According to r2SCAN, an O atom (bonded to 1 Ga and 2 Zn; 2.75 Å from the defect) at interstitial H (charge -1; as a hydroxyl; nearest metals Ga at 2.4 Å, In at 2.4 Å, Zn at 2.4 Å, In at 2.7 Å and Ga at 3.4 Å) in melt-quenched amorphous InGaZnO4 (quench rate 3 K/ps) (remark: such values missed their lab check; a learned potential made the glass; metals trap two of the electrons, and in HSE06 such forms are almost never as stable as charge +1; includes a lasting rearrangement of the glass) has an oxygen-17 quadrupolar coupling C_Q of 4.73 MHz and an asymmetry η_Q of the quadrupole coupling tensor of 0.78.